Simulation summary

Q: What does rev-vdW-DF2 give for Sn3Ge5S3Se5 in Pm?
A: The unit cell dimension a is 8.820 angstrom, the unit-cell parameter b is 3.922 angstrom, the c is 11.94 angstrom, the crystal density is 5.229 g/cm3, the mean nearest-neighbour (NN) spacing is 2.583 angstrom and the β angle of the conventional unit cell is 111.4 degrees.